Simulation summary

With HSE06, we obtain for HoI₃O₉ (space group P2₁/c) (remark: 4f levels left out) a calculated energy gap of 5.05 eV.
With r²SCAN, we obtain for Ca₃N₆TaZr₂ (space group C2/m) a principal EFG component V_zz at the Zr site of 2.42 ×10²¹ V/m², a Zr quadrupolar asymmetry parameter η_Q of 0.05, a Zr quadrupolar coupling constant C_Q (absolute value) of 10.3 MHz, a highest-frequency Zr NQR line of 3.09 MHz, a principal EFG component V_zz at the Ta site of 1.46 ×10²¹ V/m² and a Ta quadrupolar asymmetry parameter η_Q of 0.24.
Calculations on Ca2RhIr4B4 (space group Fmmm) with r²SCAN yield a ΔH_f of -0.70 eV/atom.
Calculations on ScZr2InN (space group P4/mmm) with r²SCAN yield a principal EFG component V_zz at the Sc site of -6.34 ×10²¹ V/m², a Sc quadrupolar asymmetry parameter η_Q of 0.00, a Sc quadrupolar coupling constant C_Q (absolute value) of 33.7 MHz, a highest-frequency Sc NQR line of 7.23 MHz, a principal EFG component V_zz at the Zr site of -16.4 ×10²¹ V/m² and a Zr quadrupolar asymmetry parameter η_Q of 0.40.
Calculations on CaPd2Ge2 (space group P4/nmm) with r²SCAN yield an avg. Bader vol. (Ca) of 13.9 Å3, an avg. Bader vol. (Pd) of 21.3 Å3 and an avg. Bader vol. (Ge) of 18.6 Å3.
With r²SCAN, we obtain for SrPdO3 (space group Cmcm) a cell volume per atom of 12.3 Å³ per atom.
Calculations on AgF₄NaO₄V₂ (space group P2/c) with r²SCAN shifted to the HSE06 gap yield a refractive index n (λ → ∞) of 2.11, an optical dielectric constant of 4.45, a refractive index at a wavelength of 589 nm of 2.26, an optical anisotropy Δn in the long-wavelength limit of 0.187, a Δn(589 nm) of 0.262 and an Abbe number of 8.2.
Calculations on TaW (space group P-1) with r²SCAN yield a nearest-neighbour W–W distance of 2.72 Å and a distance between the nearest tantalum and tungsten atoms of 2.74 Å.
Calculations on LiSrC3O3N3 (space group C2/c) with r²SCAN yield an energy separation ΔE to the next valence band of 0.00 eV.
Calculations on Heusler Au₂InSm with r²SCAN yield an interband contribution to ε_2 at 3 eV of 7.2 and an interband contribution to ε_2 at 5 eV of 6.5.
Calculations on NPPuZn (space group R-3m) with r²SCAN yield an average interband contribution to Im(ε) in the 800–2500 nm range of 15.
Calculations on Bi₂CrTe₆Tl₃ (space group C2/m) with r²SCAN+rVV10 yield a density of states at the Fermi level of 0.027 per eV per atom.